DFT results

r²SCAN run on Li₂FeVO₄ (space group Cm) finished: theoretical density = 4.43 g cm⁻³, E_hull (compound itself excluded from the hull) = 54 meV per atom
r2SCANh run on BaZn(CO₃)₂ (space group P2₁/m) finished: average volume per atom = 12.0 Å3/atom
r2SCAN+rVV10 run on Ti₂N₂IF (space group P2₁/m) finished: theoretical density = 4.44 g cm⁻³, cohesive energy = 5.61 eV/atom
r²SCAN run on Tb₂CuGe₄O₁₂ (space group P-1) (remark: 4f moments left out; the magnetic order is undecided) finished: largest atomic magnetic moment = 0.71 μB, net magnetization = 0.00 T, magnetic energy difference ΔE = E_other − E_FM (lowest-energy other order) = 0.0 meV per magnetic atom